DFT results

formula, case, functional, remark, bond dissociation energy at 0 K [eV]
cleavage of the HfCl2(NC4H8)–Cl bond in gas-phase HfCl3(NC4H8), ligand: pyrrolidino, PBE0-D3(BJ)//ωB97X-D3(BJ), not checked against measurements, 5.26
cleavage of the HfHF–F bond in gas-phase HfHF2, -, PBE0-D3(BJ)//ωB97X-D3(BJ), not checked against measurements, 6.97
the gas-phase dissociation AlMe(SH) → Al(SH) + CH3, -, ωB97M-V//ωB97X-D3(BJ), not checked against measurements, 1.58
gas-phase dissociation TiMeF → TiF + CH3, -, PBE0-D3(BJ)//ωB97X-D3(BJ), not checked against measurements, 2.66
the gas-phase dissociation AlMe2(SMe) → AlMe2 + SMe, -, B2GP-PLYP-D3(BJ)//ωB97X-D3(BJ), not checked against measurements, 3.90
gas-phase dissociation TiCl3(NMe2) → TiCl3 + NMe2, -, ωB97M-V//ωB97X-D3(BJ), not checked against measurements, 2.89
gas-phase dissociation B(iPr)Cl2 → B(iPr)Cl + Cl, -, ωB97M-V//ωB97X-D3(BJ), not checked against measurements, 5.30
bond scission in a free BCl3(OH2) molecule to form BCl3 and H2O, -, CCSD(T)//ωB97X-D3(BJ), not checked against measurements, 0.20
gas-phase dissociation Mo(CO)4(SMe2) → Mo(CO)3(SMe2) + CO, -, ωB97M-V//ωB97X-D3(BJ), not checked against measurements, 1.54
bond scission in a free SiCl3(OAc) molecule to form SiCl3 and OAc, -, ωB97M-V//ωB97X-D3(BJ), not checked against measurements, 5.09
cleavage of the TeO2Cl–Cl bond in gas-phase TeO2Cl2, -, B2GP-PLYP-D3(BJ)//ωB97X-D3(BJ), not checked against measurements, 2.31
the gas-phase dissociation AlO2 → AlO + O, -, CCSD(T)//ωB97X-D3(BJ), not checked against measurements, 3.80